Formula	Symmetry	Case	measured	Method	Result
Hf2Zr2Co2In5	Pbam	-	-	r2SCAN meta-GGA	largest local moment 1.28 μ_B; magnetization 0.00 T; magnitude of the spin polarization at the Fermi level 0.00 %; energetic preference for ferromagnetism over the lowest-lying alternative ordering -49 meV per magnetic atom
tetragonal CdMg2Se3	No. 119	-	-	HSE06 hybrid DFT	calculated band gap 2.81 eV
orthorhombic SnRh2Sc6	No. 71	-	-	r2SCAN meta-GGA	volume per atom 21.3 Å3/atom
hexagonal iron germanide(0001) slab	-	-	-	the study of adsorption in BEEF-vdW (on RPBE's structures)	BEEF-vdW ensemble uncertainty in the H adsorption energy 0.07 eV; BEEF-vdW ensemble uncertainty in the N adsorption energy 0.26 eV; spread of the difference between the H* and N* binding energies across the BEEF-vdW ensemble 0.23 eV
rock-salt TaC	Fm-3m	(100) surface	TaC (phase not stated): mean surface energy = 1.29 J/m² (1373 K)	r2SCAN+rVV10	surface energy σ 2.03 J/m²
rhombohedral ordered ZnTe0.25Se0.75	No. 160	O at an interstitial site (O(i))	-	r2SCAN+rVV10	binding energy (BE) of one additional O atom 0.36 eV; excess volume of the cell with one added O atom over the pristine cell 10.7 Å^3; change in total cell magnetisation on addition of one oxygen atom 0.00 μ_B
tetragonal SnAlAgS4(112) slab	No. 82	-	-	r2SCAN meta-GGA	surface energy σ 0.56 J/m²
rhombohedral AuNa3Cs	No. 166	-	-	r2SCAN+rVV10	mass density 3.25 g/cm3; ΔE vs. competing phases 56 meV atom⁻¹; cohesive energy 1.68 eV/atom; density of states at the Fermi energy 0.51 per eV per atom